Simulation summary

Mn21W2B6 [I4mm] by r2SCAN -> largest atomic moment 3.57 μB, magnetisation 0.00 T, size of the spin polarisation at Fermi level 0.00 %, lead of parallel spins over the best other order -157 meV per magnetic atom
dimanganese phosphide [P4/nmm] by r2SCAN -> largest atomic moment 3.45 μB, magnetisation 0.00 T, size of the spin polarisation at Fermi level 0.00 %, lead of parallel spins over the best other order -91 meV per magnetic atom [lab value: Mn2P (hexagonal, P-62m): ordered moment 0.02 μB (for Mn, 4.2 K, Mn I site)]
NiSbO5P [P21/c] by r2SCAN+U+rVV10 -> largest atomic moment 1.71 μB, magnetisation 0.00 T, lead of parallel spins over the best other order -3 meV per magnetic atom
SnCrSrAs2 [Pbcm] by r2SCAN+rVV10 -> largest atomic moment 3.00 μB, magnetisation 0.00 T, size of the spin polarisation at Fermi level 0.00 %, lead of parallel spins over the best other order -20 meV per magnetic atom
CoMg2Se3 [Pmmn] by r2SCAN+rVV10 -> largest atomic moment 1.86 μB, magnetisation 0.00 T, size of the spin polarisation at Fermi level 0.00 %, lead of parallel spins over the best other order -120 meV per magnetic atom
ScCr3As3 [P3m1] by r2SCAN+rVV10 -> largest atomic moment 3.03 μB, magnetisation 0.03 T, size of the spin polarisation at Fermi level 3 %
Ir2Co2LaB4 [P-4] by r2SCAN -> largest atomic moment 0.59 μB, magnetisation 0.00 T, size of the spin polarisation at Fermi level 0.00 %, lead of parallel spins over the best other order -6 meV per magnetic atom
Cu3Co2 [R-3m] by r2SCAN (remark: the magnetic order is undecided) -> largest atomic moment 1.91 μB, magnetisation 0.00 T, size of the spin polarisation at Fermi level 0.00 %, lead of parallel spins over the best other order -4 meV per magnetic atom
Cs2VO9S2 [Cc] by r2SCAN+U+rVV10 (remark: the magnetic order is undecided) -> largest atomic moment 0.71 μB, magnetisation 0.00 T, lead of parallel spins over the best other order 0.0 meV per magnetic atom
chromium arsenide [P63/mmc] by r2SCAN -> largest atomic moment 2.83 μB, magnetisation 0.00 T, size of the spin polarisation at Fermi level 0.00 %, lead of parallel spins over the best other order -25 meV per magnetic atom [lab value: CrAs (MnP type): ordered moment 1.7 μB (for Cr, double-helix order); CrAs (zincblende, F-43m): saturation magnetisation 0.704 T]
CuFeF6 [R32] by r2SCAN+U -> largest atomic moment 4.04 μB, magnetisation 0.00 T, lead of parallel spins over the best other order -176 meV per magnetic atom
Co2Zr6C5N [Pmmm] by PBEsol -> largest atomic moment 0.97 μB, magnetisation 0.00 T, size of the spin polarisation at Fermi level 0.00 %, lead of parallel spins over the best other order -17 meV per magnetic atom
VSnInNa3O6 [C2] by r2SCAN+U -> largest atomic moment 2.27 μB, magnetisation 0.00 T, lead of parallel spins over the best other order -6 meV per magnetic atom
PdFeSb4 [P21212] by r2SCAN -> largest atomic moment 1.60 μB, magnetisation 0.00 T, size of the spin polarisation at Fermi level 0.00 %, lead of parallel spins over the best other order -50 meV per magnetic atom
TlCu3O4 [Fm-3m] by r2SCAN+U -> largest atomic moment 0.58 μB, magnetisation 0.00 T, lead of parallel spins over the best other order -67 meV per magnetic atom
V2Mg3O5 [C2/m] by HSE06 -> largest atomic moment 2.18 μB, magnetisation 0.00 T, lead of parallel spins over the best other order -222 meV per magnetic atom